Simulation summary

Q: What does WC give for Hf2RuPdP2 (Ama2) (remark: doubtful: it includes the strain energy of another functional's geometry)?
A: The energy relative to the ordered I-42d structure is 4.911 meV atom⁻¹.

Q: What does r2SCANh give for silver thioaluminate (Ama2, orthorhombic) (remark: doubtful: it includes the strain energy of another functional's geometry)?
A: The energy relative to the ordered I-42d structure is 113.9 meV atom⁻¹.

Task: estimate the PET-OMat-S (machine-learned potential) result for Hf2Pt2GaBi (Pmm2, orthorhombic).
Answer: energy relative to the ordered I-42d structure 17.57 meV atom⁻¹

Q: What does PET-OMat-S (machine-learned potential) give for cadmium silicon diarsenide (Pmn2_1, orthorhombic)?
A: The energy relative to the ordered I-42d structure is 75.11 meV atom⁻¹.

Task: estimate the SevenNet-l3i5 (machine-learned potential) result for zinc germanium diphosphide (Pmm2, orthorhombic).
Answer: energy relative to the ordered I-42d structure 12.76 meV atom⁻¹

Q: What does DFT (PBEsol) give for In2GeS (Pmn2_1, orthorhombic)?
A: The energy relative to the ordered I-42d structure is 33.31 meV atom⁻¹.

Task: estimate the DFT-LDA result for chalcopyrite cadmium germanium diphosphide (I-4-type ordering) (remark: doubtful: it includes the strain energy of another functional's geometry).
Answer: energy relative to the ordered I-42d structure 0.001 meV atom⁻¹

Q: What does DFT (PBEsol) give for BeSiSb2 (Aem2, orthorhombic)?
A: The energy relative to the ordered I-42d structure is 24.55 meV atom⁻¹.